Relaxed structures from a DFT study of C on S's site next to Re on Mo's site in MoS2 (P63/mmc); 2H polytype, at the measured lattice

They can include metastable forms, forms that only their symmetry keeps from distorting, and reference structures, such as a clean host or a free molecule. Many lattices were held, and may come from another functional. Learned potentials proposed many of the starting structures, and made any amorphous part.

A supercell with the defect (1 C, 23 Mo, 1 Re and 47 S atoms, charge +1), relaxed in HSE06:
72
Lattice="0 10.9777 0 9.507 -5.4889 0 -3.169 0 -12.324" pbc="T T T"
S 6.353 -1.822 -10.876
S 3.153 -1.842 -10.768
S -1.56 0.894 -10.78
S 1.594 0.907 -10.756
S 4.745 0.941 -10.777
S 0.001 3.651 -10.766
S 3.158 3.662 -10.752
S 6.334 3.669 -10.76
S -1.588 6.405 -10.767
S 1.572 6.398 -10.757
S 4.731 6.396 -10.772
S 0.001 9.139 -10.752
Mo 6.348 -3.643 -9.275
Mo 4.778 -0.917 -9.266
Re -1.613 4.555 -9.271
Mo 1.589 -0.929 -9.219
Mo 0.002 1.821 -9.224
Mo 3.174 1.834 -9.219
Mo 6.332 1.83 -9.23
Mo 1.567 4.566 -9.22
Mo 4.744 4.583 -9.224
Mo -0.017 7.309 -9.219
Mo 3.157 7.313 -9.218
Mo -1.582 10.062 -9.224
C 6.338 -1.835 -8.395
S 3.205 -1.832 -7.695
S -1.598 0.932 -7.695
S 1.591 0.91 -7.683
S 4.766 0.895 -7.693
S -0.059 3.659 -7.706
S 3.162 3.667 -7.681
S 6.335 3.662 -7.688
S -1.616 6.352 -7.707
S 1.571 6.398 -7.68
S 4.77 6.435 -7.699
S -0.004 9.142 -7.681
S 6.338 -3.647 -4.623
S 1.586 -0.909 -4.624
S 4.759 -0.911 -4.624
S 7.917 -0.911 -4.623
S -0.001 1.837 -4.624
S 3.171 1.835 -4.624
S 6.339 1.835 -4.624
S 1.584 4.579 -4.626
S 4.754 4.582 -4.624
S 7.923 4.582 -4.623
S -0.001 7.326 -4.625
S 3.172 7.326 -4.626
Mo 7.922 -4.567 -3.087
Mo 3.171 -1.823 -3.089
Mo 6.338 -1.824 -3.081
Mo 1.585 0.922 -3.089
Mo 4.755 0.92 -3.088
Mo 7.924 0.922 -3.088
Mo 0 3.667 -3.089
Mo 3.171 3.666 -3.089
Mo 6.339 3.666 -3.088
Mo 1.586 6.412 -3.092
Mo 4.755 6.411 -3.088
Mo 0.001 9.156 -3.087
S 1.585 -0.908 -1.551
S 0.001 1.837 -1.552
S 3.171 1.836 -1.552
S 6.339 1.836 -1.551
S 1.587 4.583 -1.555
S 4.754 4.58 -1.551
S 0.002 7.326 -1.552
S 3.168 7.325 -1.552
S 6.337 -3.655 -1.548
S 4.752 -0.908 -1.548
S 7.924 -0.907 -1.549
S 7.922 4.581 -1.55

A supercell with the defect (1 C, 23 Mo, 1 Re and 47 S atoms, charge +1), relaxed in PBEsol:
72
Lattice="0 10.9777 0 9.507 -5.4889 0 -3.169 0 -12.324" pbc="T T T"
S 6.354 -1.823 -10.897
S 3.159 -1.843 -10.771
S -1.562 0.896 -10.783
S 1.592 0.905 -10.762
S 4.746 0.936 -10.781
S -0.006 3.65 -10.769
S 3.156 3.661 -10.757
S 6.333 3.668 -10.767
S -1.592 6.399 -10.771
S 1.574 6.398 -10.763
S 4.733 6.4 -10.774
S 0.001 9.136 -10.756
Mo 6.35 -3.63 -9.265
Mo 4.791 -0.925 -9.255
Re -1.627 4.546 -9.26
Mo 1.59 -0.93 -9.212
Mo 0.002 1.817 -9.216
Mo 3.172 1.831 -9.212
Mo 6.329 1.831 -9.223
Mo 1.565 4.566 -9.213
Mo 4.745 4.582 -9.218
Mo -0.017 7.304 -9.213
Mo 3.156 7.312 -9.209
Mo -1.585 10.06 -9.218
C 6.341 -1.834 -8.339
S 3.208 -1.83 -7.677
S -1.601 0.932 -7.678
S 1.591 0.908 -7.663
S 4.766 0.894 -7.675
S -0.062 3.659 -7.687
S 3.162 3.666 -7.664
S 6.333 3.663 -7.668
S -1.618 6.348 -7.689
S 1.569 6.397 -7.66
S 4.773 6.436 -7.682
S -0.006 9.14 -7.664
S 6.338 -3.647 -4.641
S 1.587 -0.909 -4.644
S 4.76 -0.911 -4.643
S 7.917 -0.911 -4.642
S -0.002 1.838 -4.644
S 3.172 1.836 -4.645
S 6.339 1.835 -4.645
S 1.584 4.579 -4.647
S 4.755 4.583 -4.645
S 7.923 4.583 -4.643
S -0.001 7.328 -4.647
S 3.173 7.328 -4.647
Mo 7.923 -4.565 -3.094
Mo 3.172 -1.822 -3.096
Mo 6.339 -1.822 -3.087
Mo 1.586 0.923 -3.098
Mo 4.756 0.921 -3.096
Mo 7.925 0.923 -3.097
Mo 0.001 3.669 -3.096
Mo 3.171 3.667 -3.098
Mo 6.34 3.667 -3.096
Mo 1.587 6.414 -3.102
Mo 4.755 6.412 -3.095
Mo 0.002 9.158 -3.096
S 1.588 4.585 -1.551
S 6.337 -3.654 -1.541
S 1.586 -0.907 -1.546
S 4.751 -0.907 -1.541
S 7.925 -0.904 -1.544
S 0.002 1.838 -1.547
S 3.171 1.838 -1.548
S 6.34 1.838 -1.547
S 4.754 4.58 -1.546
S 7.923 4.581 -1.544
S 0.003 7.327 -1.548
S 3.167 7.326 -1.547

A supercell with the defect (1 C, 23 Mo, 1 Re and 47 S atoms, charge +1), relaxed in RPBE:
72
Lattice="0 10.9777 0 9.507 -5.4889 0 -3.169 0 -12.324" pbc="T T T"
S 6.354 -1.823 -10.912
S 3.16 -1.843 -10.789
S -1.562 0.897 -10.801
S 1.594 0.905 -10.781
S 4.747 0.937 -10.799
S -0.004 3.65 -10.788
S 3.157 3.661 -10.774
S 6.334 3.669 -10.785
S -1.591 6.4 -10.79
S 1.574 6.398 -10.781
S 4.734 6.4 -10.792
S 0.001 9.137 -10.774
Mo 6.35 -3.63 -9.265
Mo 4.791 -0.924 -9.255
Re -1.626 4.546 -9.262
Mo 1.592 -0.93 -9.214
Mo 0.003 1.817 -9.219
Mo 3.173 1.831 -9.214
Mo 6.33 1.831 -9.225
Mo 1.565 4.566 -9.215
Mo 4.746 4.583 -9.219
Mo -0.016 7.305 -9.215
Mo 3.157 7.312 -9.212
Mo -1.584 10.061 -9.219
C 6.341 -1.834 -8.323
S 3.21 -1.831 -7.663
S -1.6 0.934 -7.663
S 4.767 0.893 -7.661
S -0.062 3.658 -7.673
S 3.162 3.666 -7.65
S 6.334 3.663 -7.654
S -1.619 6.348 -7.675
S 4.773 6.437 -7.667
S -0.004 9.141 -7.65
S 1.591 0.909 -7.65
S 1.57 6.397 -7.647
S 6.338 -3.645 -4.659
S 1.586 -0.909 -4.657
S 4.761 -0.911 -4.661
S 7.915 -0.912 -4.66
S -0.002 1.837 -4.658
S 3.171 1.836 -4.658
S 6.338 1.836 -4.658
S 1.584 4.579 -4.66
S 4.754 4.583 -4.658
S 7.923 4.583 -4.656
S -0.002 7.328 -4.66
S 3.172 7.327 -4.661
Mo 7.921 -4.565 -3.093
Mo 3.172 -1.822 -3.095
Mo 6.338 -1.823 -3.088
Mo 1.585 0.923 -3.095
Mo 4.756 0.92 -3.094
Mo 7.923 0.922 -3.096
Mo -0.001 3.668 -3.095
Mo 3.171 3.667 -3.095
Mo 6.339 3.667 -3.093
Mo 1.586 6.414 -3.099
Mo 4.755 6.412 -3.094
Mo 0.001 9.157 -3.092
S 6.336 -3.654 -1.524
S 1.586 -0.907 -1.527
S 4.752 -0.907 -1.524
S 7.923 -0.905 -1.527
S 0 1.837 -1.529
S 3.171 1.837 -1.529
S 6.34 1.837 -1.528
S 1.587 4.585 -1.533
S 4.754 4.581 -1.527
S 7.922 4.582 -1.526
S 0.001 7.326 -1.529
S 3.168 7.326 -1.529

A supercell with the defect (1 C, 23 Mo, 1 Re and 47 S atoms, charge +1), relaxed in r2SCAN:
72
Lattice="0 10.9777 0 9.507 -5.4889 0 -3.169 0 -12.324" pbc="T T T"
S 6.355 -1.821 -10.905
S 3.161 -1.841 -10.776
S -1.562 0.9 -10.788
S 1.595 0.907 -10.769
S 4.748 0.938 -10.786
S -0.006 3.652 -10.775
S 3.158 3.664 -10.762
S 6.334 3.672 -10.773
S -1.592 6.4 -10.777
S 1.572 6.399 -10.769
S 4.735 6.403 -10.779
S 0.001 9.139 -10.762
Mo 6.35 -3.624 -9.267
Mo 4.794 -0.924 -9.257
Re -1.628 4.547 -9.265
Mo 1.592 -0.928 -9.216
Mo 0.004 1.819 -9.22
Mo 3.174 1.833 -9.216
Mo 6.33 1.833 -9.227
Mo 1.565 4.567 -9.217
Mo 4.746 4.585 -9.22
Mo -0.017 7.307 -9.217
Mo 3.156 7.313 -9.213
Mo -1.584 10.064 -9.22
C 6.342 -1.831 -8.34
S 3.209 -1.83 -7.678
S -1.599 0.937 -7.678
S 1.592 0.911 -7.665
S 4.768 0.895 -7.676
S -0.064 3.66 -7.689
S 3.161 3.668 -7.665
S 6.335 3.665 -7.669
S -1.619 6.349 -7.691
S 1.568 6.398 -7.662
S 4.772 6.44 -7.681
S -0.004 9.142 -7.665
S 6.338 -3.647 -4.643
S 1.586 -0.911 -4.643
S 4.76 -0.913 -4.644
S 7.915 -0.914 -4.644
S -0.002 1.835 -4.643
S 3.171 1.834 -4.643
S 6.338 1.834 -4.644
S 1.583 4.577 -4.646
S 4.754 4.581 -4.643
S 7.922 4.581 -4.641
S -0.002 7.326 -4.645
S 3.172 7.325 -4.646
Mo 7.921 -4.567 -3.091
Mo 3.171 -1.824 -3.093
Mo 6.338 -1.825 -3.085
Mo 1.586 0.921 -3.094
Mo 4.756 0.918 -3.093
Mo 7.923 0.921 -3.094
Mo -0.001 3.666 -3.094
Mo 3.171 3.665 -3.094
Mo 6.339 3.665 -3.092
Mo 1.586 6.412 -3.098
Mo 4.755 6.41 -3.092
Mo 0.001 9.155 -3.091
S 6.336 -3.656 -1.535
S 1.585 -0.909 -1.539
S 4.751 -0.909 -1.536
S 7.923 -0.907 -1.539
S 0.001 1.835 -1.541
S 3.171 1.835 -1.541
S 6.34 1.835 -1.54
S 1.587 4.583 -1.545
S 4.754 4.579 -1.539
S 7.922 4.58 -1.538
S 0.002 7.324 -1.541
S 3.167 7.324 -1.54
